According to PBEsol, diffusion of Si along a Σ9 (114)[11̄0] symmetrical tilt grain boundary in body-centred cubic Mo (remark: the same calculation in r2SCAN missed its lab check) has a segregation energy, E_seg, with respect to the most stable bulk site in Mo (negative for attraction) of -1.20 eV.